Simulation summary

wurtzite HgS (P63mc); r2SCAN+rVV10; energy of formation: -0.2 eV per atom [experiment: HgS (P3121): formation enthalpy -58.2 kJ/mol (298 K, red form)]
Au3 P6 Sn5 (#217); r2SCAN+rVV10; energy of formation: 0.0 eV per atom
Hg1 Mg2 Se5 Zn2 (#119); r2SCAN+rVV10; energy of formation: -0.9 eV per atom
Bi8 Te1 (#62), spin-unpolarized; r2SCAN+rVV10; energy of formation: 0.0 eV per atom
vanadium dioxide(M1) (#14); r2SCAN; energy of formation: -2.6 eV per atom [experiment: formation enthalpy -2.474 eV/atom (298 K)]
Cs1 H3 Sr1 (#221); r2SCAN; energy of formation: -0.5 eV per atom
thionyl fluoride (#29); HSE06+D3; energy of formation: -1.6 eV per atom
La3Mg (I4/mmm); r2SCAN; energy of formation: 0.0 eV per atom